According to r2SCAN+D3(BJ), C<sub>2</sub>F<sub>6</sub>SiTi<sub>6</sub> (space group P-31m) (remark: doubtful: the cell and its end members may not have kept one structure) has a mixing energy relative to Ti<sub>2</sub>CF<sub>2</sub> and Ti<sub>2</sub>SiF<sub>2</sub> in the P-3m1 structure of 132.6 meV atom⁻¹.